Hf₂MgCaP₄ [P4/mmm, No. 123], neutral Ca self-interstitial, 32-atom cell, from the pure elements by AM05 (remark: doubtful: it includes the strain energy of another functional's geometry) => formation energy 0.79 eV
ordered Mg₀.₈Cd₀.₂S(100) [I4̄m2, No. 119], 6.0 Å film by DFT-PBEsol => electron affinity 3.40 eV